Simulation summary

the gas-phase dissociation NbCl4(NEtMe) → NbCl4 + NEtMe was studied in ωB97M-V//ωB97X-D3(BJ) (remark: not checked against measurements), where its ΔE_diss(0 K) equals 2.37 eV.
W on C's site in C (space group Fd-3m) (net spin 0 μB at charge -2 and 1 μB at charge -3) was studied in DD-r²SCAN (remark: an unsure charge correction; such values missed their lab check), where its optical ionization energy (vertical) for electron detrapping from charge -3 equals 0.65 eV and its vertical emission energy for radiative hole capture at charge state -3 equals 4.94 eV.
an O vacancy with added F near the interface of amorphous HfO2 on amorphous SiO2 (model 2) (0.3 Å into the amorphous HfO2 from interface 1) was studied in DFT-r2SCAN (remark: one site in one model; not checked against measurements), where its energy required to remove the F atom to a free neutral atom at fixed defect charge +1 equals 6.97 eV and its Eb(F) at EF = EC of a-HfO2 (vs. free F atom, Eb > 0 means bound) equals 4.44 eV.
An O atom (bonded to 3 Zr at 2.12 to 2.21 Å; 1.9 Å from the defect's centre; 3.3 Å into the amorphous ZrO2 from the interface) at an O vacancy (charge 0; 4.2 Å into the amorphous ZrO2 from the interface) in a stack of amorphous ZrO2 film on amorphous Al2O3 was studied in HSE06 ΔSCF (remark: atoms' shifts narrowly missed their lab check; one small model of the interface; includes a wider rearrangement of the stack), where its O 1s core-level shift relative to the same atom in the defect-free structure equals -0.50 eV.
Within collision-limit rate theory on ωB97M-V//ωB97X-D3(BJ), the gas-phase oxidative addition of SiH2Cl2 to Pt(CH3)2(CO) to form PtH(SiHCl2)(CH3)2(CO) (remark: this method missed its lab check on rates; no saddle was found, and the real rate may be far lower; may be far slower at low pressure; the bond is only partly broken in the product) is found to have a log10 of an upper limit on the rate constant (cm³ molecule⁻¹ s⁻¹) at 100 °C in the high-pressure limit of -9.6, a log10 of an upper limit on the rate constant (cm³ molecule⁻¹ s⁻¹) at 200 °C in the high-pressure limit of -9.5, a log10 of an upper limit on the rate constant (cm³ molecule⁻¹ s⁻¹) at 300 °C in the high-pressure limit of -9.5 and a log10 of an upper limit on the rate constant (cm³ molecule⁻¹ s⁻¹) at 400 °C in the high-pressure limit of -9.5.
Within ωB97X-D3(BJ), the reactant complex of the gas-phase ligand exchange Co(acac)2 + AlH(CH3)2 → CoH(acac) + Al(acac)(CH3)2 (quartet; acac: acetylacetonate) is found to have a length of the Co–O bond that is cleaved in the reaction of 1.98 angstrom, a Mayer bond order for the cobalt–oxygen bond that undergoes cleavage in the reaction of 0.79, a length of the Al–H bond that is cleaved in the reaction of 1.61 angstrom, a Mayer bond order for the aluminum–hydrogen bond that undergoes cleavage in the reaction of 0.94, a d(Co–H) for the bond formed by the reaction of 4.38 angstrom and a Mayer bond order of the Co–H bond formed in the reaction of 0.00.
SiCl4(ads) → SiCl3(ads) + Cl(ads) on Si-terminated IrSi(011), axes b < a < c, at an Ir precoverage of 19.1 nm⁻² (surface cell area 1.57 nm²) was studied in harmonic transition-state theory on RPBE//rev-vdW-DF2 (remark: the surface itself rearranges; may be too fast, as any rise to the separated fragments isn't counted; the reactant is unbound in this method, so this means little), where its log10(k1/s⁻¹), forward step, T = 200 °C equals 6.5, its log10(k1/s⁻¹), forward step, T = 300 °C equals 7.5 and its log10(k1/s⁻¹), forward step, T = 400 °C equals 8.2.
the gas-phase ligand exchange Co(EtCp)2 + AlH3 → CoH(EtCp) + AlH2(EtCp) was studied in PW6B95-D3(BJ)//ωB97X-D3(BJ) (remark: not checked against measurements), where its transition-state enthalpy (298 K, doublet, step 1 of 2) relative to infinitely separated reactants equals 15.8 kJ mol⁻¹.